1. [Fe(C₂HO₄)(H₂O)₄]+ in aqueous media, octahedral, quintet, ligand bound by 2 carboxyl O, protonated at carboxyl O; ligand, in any protonation state: oxalate: B3LYP-D4/C-PCM with no outer waters shortest bond length from Fe to the ligand's carboxyl O 2.089 Å, longest bond length from Fe to the ligand's carboxyl O 2.250 Å, shortest bond length from Fe to water 2.131 Å, longest bond length from Fe to water 2.158 Å
2. perovskite-phase CaTiO₃ with Na occupying 4 of the Ca sites and Nb occupying 4 of the Ti sites in 8 formula units, single SQS, zero stress, space group P1, pseudocubic axes with a ≤ b ≤ c: DFT (LDA) (remark: the same calculation in PBEsol on the r2SCAN+rVV10 structure missed its lab check) optical permittivity along a 6.08, optical permittivity along b 6.03, optical permittivity along c 5.92
3. reconstructed a-Al₂O₃ surface with F, one impact of a neutral 35 eV Ar atom, target at 0 K, bombarded at normal incidence, line of incidence 1.32 Å from F (0.7 Å above the surface) and 1.45 Å from Al (0.5 Å deep), depth zero at the highest host atom, negative on the vacuum side: r2SCAN molecular dynamics (remark: one trajectory, not a mean; a learned potential made the glass) gain in potential energy (at 32 fs) 10.70 eV, gain in potential energy (at 34.8 fs) 11.10 eV, gain in potential energy (at 58.1 fs) 18.17 eV, gain in potential energy (at 90.7 fs) 22.18 eV, gain in potential energy (at 131.7 fs) 18.92 eV, gain in potential energy (at 165.2 fs) 14.65 eV
4. interstitial Ga near the interface of amorphous SiO2 on amorphous InGaZnO4 (model 2), 2.3 Å into the amorphous SiO2 from interface 2, bonded to 4 O at charge +3, bonded to 1 O at charge +1: TASK (remark: one site in one model; a metastable level in HSE06; not converged with the cell's size; its depth differs with its charge; the same calculation in HSE06 missed its lab check) transition level above valence band of amorphous InGaZnO4 (+3/+2) 1.77 eV
5. a-GaZnO (Ga:Zn = 1:1), Zn atom (bonded to 4 O; 2.22 Å from the defect) at interstitial H (charge -1; as a hydroxyl; nearest metals Zn at 2.2 Å, Zn at 2.4 Å, Ga at 2.5 Å, Ga at 3.0 Å and Ga at 3.0 Å): DFT (r2SCAN) (remark: such values missed their lab check; a learned potential made the glass; metals trap two of the electrons; includes a lasting rearrangement of the glass) quadrupole coupling C_Q of ⁶⁷Zn 38.0 MHz, field-gradient asymmetry η 0.66
6. InP (space group F-43m), Fe on In's site at the coherent twin boundary on (111), a rotation twin, charge 0: PBEsol on rescaled r2SCAN geometries (VASP) (remark: not checked against measurements) segregation energy (on the site nearest the fault plane, negative if bound) -0.008 eV
7. h-BN (space group P63/mmc), Mg on B's site next to Mg on B's site, at the measured lattice, charge -2, atom: Mg with 4 N at 1.92 to 2.15 Å, part of the defect: DFT (r2SCAN) Bader charge of Mg (ground state) 1.61 e
8. HfSiO₄ (space group I4₁/amd, #141), Cu_Hf center, charge -1, spin 1, about C2v symmetry, nucleus: Si with 4 O at 1.63 Å, 3.39 Å from the atom with the most spin, mean of 2 alike: hybrid DFT (HSE06) net spin on the atom (in its Voronoi cell) 0.003 electrons, net p spin on the atom (in its PAW sphere) 0.002 electrons, net d spin on the atom (in its PAW sphere) 0.002 electrons